According to PBEsol ΔSCF on r²SCAN+rVV10 geometries, a C atom (bonded to 3 H and Ga; C-Ga 1.94 Å) of intact adsorbed GaMe3 on amorphous HfO2 surface with F at an areal density of 6.7 atoms/nm² (at a coverage of 0.84/nm²) (remark: not checked against measurements; one small patch, and a learned potential made the glass; the surface is metastable, as it has a lower form) has a core-level C 1s binding-energy shift (relative to C bonded to 3 H and Ga in gaseous GaMe3) of -0.84 eV.

At the PBEsol ΔSCF on r²SCAN+rVV10 geometries level, a C atom (in C12H33HfN4; bonded to 3 H and N; C-N 1.44 Å; one of 3 alike) of reacted Hf(NEtMe)4 (turned into C12H33HfN4 (with H from the slab, on O)) on amorphous SiO2 with 4.1 OH per nm² (coverage 0.69 per nm²) (remark: not checked against measurements; one small patch, and a learned potential made the glass; the surface is metastable, as it has a lower form; other products may be lower) shows a core-level C 1s binding-energy shift (relative to C bonded to 3 H and N in gaseous Hf(NEtMe)4, a mean over 4 such atoms) of -0.78 eV.